Calculations on PPtSr (space group P213) with r2SCAN yield a Re(ε) at 633 nm of 5.3 and an ε″(633 nm) of 9.0.

With r2SCAN, we obtain for C2N3Zr8 (space group C2/m) a Re(ε) at 633 nm of 1.0 and an ε″(633 nm) of 15.

Calculations on Rh5Zn (space group C2/m) with r2SCAN yield a Re(ε) at 633 nm of -26 and an ε″(633 nm) of 25.

Calculations on Ca4GaSi3 (space group Pmm2) with r2SCAN yield a Re(ε) at 633 nm of 7.7 and an ε″(633 nm) of 13.

Calculations on AlScYZn (space group F-43m) with r2SCAN yield a Re(ε) at 633 nm of 1.1 and an ε″(633 nm) of 25.

Calculations on CrTa4 (space group I4/m) with r2SCAN yield a Re(ε) at 633 nm of 0.01 and an ε″(633 nm) of 19.

With r2SCAN, we obtain for Pt9ScZr2 (space group P4/mmm) a Re(ε) at 633 nm of 14 and an ε″(633 nm) of 35.

Calculations on Al4Cu3Y2Zn (space group P-4m2) with r2SCAN yield a Re(ε) at 633 nm of -3.3 and an ε″(633 nm) of 6.6.

With r2SCAN, we obtain for Hf2PPt (space group P21/m) a Re(ε) at 633 nm of 4.1 and an ε″(633 nm) of 15.

With r2SCAN, we obtain for B3CoMo3 (space group Cmcm) a Re(ε) at 633 nm of -2.8 and an ε″(633 nm) of 30.

With r2SCAN, we obtain for PdCu7 (space group Fm-3m) a Re(ε) at 633 nm of -13 and an ε″(633 nm) of 14.

Calculations on Ge2Ru2Sc (space group I4/mmm) with r2SCAN yield a Re(ε) at 633 nm of 5.1 and an ε″(633 nm) of 18.

Calculations on As7Er2Ni12 (space group P-6) with r2SCAN yield a Re(ε) at 633 nm of 0.11 and an ε″(633 nm) of 16.

Calculations on In2Mg2Sn (space group C2/c) with r2SCAN yield a Re(ε) at 633 nm of -22 and an ε″(633 nm) of 15.

Calculations on AgBa2Pd2 (space group C2/c) with r2SCAN yield a Re(ε) at 633 nm of 2.0 and an ε″(633 nm) of 13.

Calculations on Ti2V2Rh (space group I4/mmm) with r2SCAN yield a Re(ε) at 633 nm of -3.9 and an ε″(633 nm) of 27.

Calculations on Ga5IrLaPt (space group Imm2) with r2SCAN yield a Re(ε) at 633 nm of -2.3 and an ε″(633 nm) of 22.

With r2SCAN, we obtain for Al2GeZr (space group I4/mmm) a Re(ε) at 633 nm of 13 and an ε″(633 nm) of 33.

Calculations on CuNbPdTi (space group P4mm) with r2SCAN yield a Re(ε) at 633 nm of -0.53 and an ε″(633 nm) of 30.

Calculations on HfAl7 (space group Fm-3m) with r2SCAN yield a Re(ε) at 633 nm of -27 and an ε″(633 nm) of 20.

With r2SCAN, we obtain for Hf2Nb2C3 (space group C2/m) a Re(ε) at 633 nm of 2.5 and an ε″(633 nm) of 17.

With r2SCAN, we obtain for Ga4PdY (space group Cmcm) a Re(ε) at 633 nm of -7.6 and an ε″(633 nm) of 31.

Calculations on Au2DySi2 (space group I4/mmm) with r2SCAN yield a Re(ε) at 633 nm of 4.6 and an ε″(633 nm) of 16.

Calculations on Al12Mg16Sc (space group I-43m) with r2SCAN yield a Re(ε) at 633 nm of -35 and an ε″(633 nm) of 29.

Calculations on Ga11LaRh (space group C2/m) with r2SCAN yield a Re(ε) at 633 nm of -19 and an ε″(633 nm) of 31.

Calculations on BaGa2Mg3 (space group Immm) with r2SCAN yield a Re(ε) at 633 nm of 2.6 and an ε″(633 nm) of 32.

Calculations on Al6MoTi (space group P4/mmm) with r2SCAN yield a Re(ε) at 633 nm of 8.1 and an ε″(633 nm) of 21.

Calculations on AgAl4Au3Ba2 (space group P-4m2) with r2SCAN yield a Re(ε) at 633 nm of -8.9 and an ε″(633 nm) of 16.

With r2SCAN+rVV10, we obtain for Bi5Pt (space group Cm) a Re(ε) at 633 nm of -12 and an ε″(633 nm) of 34.

With r2SCAN, we obtain for AlFeZn2 (space group I4/mmm) a Re(ε) at 633 nm of 13 and an ε″(633 nm) of 26.

With r2SCAN+rVV10, we obtain for Y8InSb3Te4 (space group R-3m) a Re(ε) at 633 nm of 6.8 and an ε″(633 nm) of 6.4.

With r2SCAN+rVV10, we obtain for Ba3Cl2Ge (space group Immm) a Re(ε) at 633 nm of 3.6 and an ε″(633 nm) of 5.4.